DFT results

Compound, Symmetry, Case, Functional, Remark, Result
Al4P3As, #156, "substitutional Si on the As site, site fraction 1/4", PBEsol+D3(BJ), -, substitutional energy 1.95 eV
RuRhCo, #107, -, DFT-HSE06, doubtful: it includes the strain energy of another functional's geometry, formation energy 0.10 eV/atom
Rb2NaMnO4, P21/m, "Tc substituting for Mn, 1 in 4", DFT-r2SCAN, -, lattice parameter a 5.940 angstrom; lattice parameter b 5.991 angstrom; lattice parameter c 7.923 angstrom; mean dopant–neighbour distance over the 4 closest atoms 1.828 angstrom; atomic volume change ΔΩ/Ω_0 1.889 %
manganese antimony telluride (MnSb2Te4), #2, "substitutional Cr on the Mn site (site 2 of 2), site fraction 1/4", GAM, not the ground state, total spin moment per cell 19 μ_B; maximum spin magnetic moment on a single atom 4.267 μ_B
Hf2MoPtSi2, #31, "(010) slab, 13.4 Å thick", DFT-r2SCAN, -, γ_surf 2.69 J m-2
Ge2Sb4STe7, #8, "neutral Te monovacancy (site 2 of 7), 42-site supercell", rVV10, -, average nearest-neighbor outward relaxation at the defect site -0.312 angstrom; largest host-atom relaxation distance 0.473 angstrom
molybdenum dinitride (MoN2), #187, "substitutional As on the N site, site fraction 1/36", DSH, -, calculated widest gap in the density of states around E_F 1.134 eV; calculated E_LUMO − E_HOMO 1.134 eV
MgIrAgIn, #216, "(110) slab, 4.6 Å thick", DFT-HSE06, -, vacuum work function 3.99 eV
HfTaNb2C4, #160, "(11-20) slab, 6.3 Å thick", DFT-HSE06, doubtful: it includes the strain energy of another functional's geometry, γ_surf 3.56 J m-2
β-sodium borohydride, #137, "substitutional Ga on the B site, site fraction 1/8", DFT-r2SCAN, -, calculated widest gap in the density of states around E_F 6.136 eV; calculated E_LUMO − E_HOMO 6.136 eV
tetragonal spinel ZnV2O4, -, "substitutional Se on the Zn site, site fraction 1/4", DFT-PBEsol, not the ground state, substitutional energy 3.45 eV
molybdenum diphosphide (MoP2), #36, "(100) slab, 9.4 Å thick", DFT-r2SCAN, -, γ_surf 2.42 J m-2